Calculated properties

When Ag2MgSiS2TeSe (No. 9) is calculated with PET-OMat-S (machine-learned potential), the lowest q = 0 optical phonon frequency ν_opt (minus sign if imaginary) is 26.53 1/cm.
We ran SevenNet-0 (machine-learned potential) on ordered CsZnSb0.5P0.5 (No. 187) and found that its lowest q = 0 optical phonon frequency ν_opt (minus sign if imaginary) is 28.00 1/cm.
When AlGa3NSb3 (No. 160) is calculated with SevenNet-l3i5 (machine-learned potential), the lowest q = 0 optical phonon frequency ν_opt (minus sign if imaginary) is -157.6 1/cm.
We ran PET-OMAD-S (machine-learned potential) on CdTiBr6 (R-3) and found that its lowest q = 0 optical phonon frequency ν_opt (minus sign if imaginary) is 40.34 1/cm.